We ran r2SCAN on r2SCAN+rVV10 geometries on one N2 molecule in a-WO3 (remark: not checked against measurements; a learned potential made the glass; its cells are open ones, with large voids; in some cells the gas only turns or shifts at the saddle, or a lower path may be missing, or the top is approximate, as no saddle converged, or what the saddle joins is unconfirmed, or counted from a lower form of the glass, or the barrier is only a lower bound for its path) and found that its barrier to diffusion (highest point of the easiest path through the glass, relative to the lowest site, median over 3 cells) is 0.09 eV. When one He atom in a-SiO_x with x = 1.75 (simulation cell: Si40O70) (at one cell's bottleneck, in a ring of 7 Si and 7 O atoms, centred 2.07 Å from the nearest atom of the undisturbed glass, closest contact He to O 2.28 Å) is calculated with PBE0-D3(BJ) on r2SCAN+rVV10 geometries (remark: not checked against measurements; the glass is a bond-switching model; a structure isn't fully relaxed), the barrier to diffusion (highest point of the easiest path through the glass, relative to the lowest site) is 0.43 eV. When one H2 molecule in a-LaAlO3 is calculated with PBE0-D3(BJ) on r2SCAN+rVV10 geometries (remark: not checked against measurements; a learned potential made the glass; for the intact gas, which may also react with the glass; in some cells the gas reacts beyond the saddle, or a lower site may be missing, or a lower path may be missing, or a structure isn't fully relaxed), the barrier to diffusion (highest point of the easiest path through the glass, relative to the lowest site, median over 5 cells) is 1.23 eV. When one Xe atom in amorphous SiBCN with 8% H (modelled as Si28B24N54C8H10) (at one cell's bottleneck, in a ring of 8 Si, 3 B and 11 N atoms, centred 1.71 Å from the nearest atom of the undisturbed glass, closest contact Xe to H 2.51 Å) is calculated with r2SCAN on r2SCAN+rVV10 geometries (remark: not checked against measurements; the glass is a bond-switching model; counted from a lower form of the glass), the barrier to diffusion (highest point of the easiest path through the glass, relative to the lowest site) is 3.47 eV. When one CO molecule in a-TiSi2O6 (at one cell's bottleneck, in a ring of 2 Ti, 4 Si and 6 O atoms, centred 1.91 Å from the nearest atom of the undisturbed glass, closest contact O to O 2.55 Å) is calculated with PBE0-D3(BJ) on r2SCAN+rVV10 geometries (remark: not checked against measurements; a learned potential made the glass; counted from a lower form of the glass), the barrier to diffusion (highest point of the easiest path through the glass, relative to the lowest site) is 1.26 eV. When one CO2 molecule in Si30B8O72 model of borosilicate glass with four B for every 15 Si (at one cell's bottleneck, in a ring of 8 Si, 2 B and 10 O atoms, centred 1.78 Å from the nearest atom of the undisturbed glass, closest contact C to O 2.39 Å) is calculated with PBE0-D3(BJ) on r2SCAN+rVV10 geometries (remark: not checked against measurements; the glass is a bond-switching model; a lower site may be missing), the barrier to diffusion (highest point of the easiest path through the glass, relative to the lowest site) is 1.42 eV. When one CH4 molecule in hydrogenated amorphous silicon carbonitride (SiCN:H) with 21% H (modelled as Si46N32C26H28) (at one cell's bottleneck, in a ring of 10 Si, 6 C and 4 N atoms, centred 1.82 Å from the nearest atom of the undisturbed glass, closest contact H to H 1.73 Å) is calculated with PBE0-D3(BJ) on r2SCAN+rVV10 geometries (remark: not checked against measurements; the glass is a bond-switching model; for the intact gas, which may also react with the glass; counted from a lower form of the glass), the barrier to diffusion (highest point of the easiest path through the glass, relative to the lowest site) is 1.21 eV.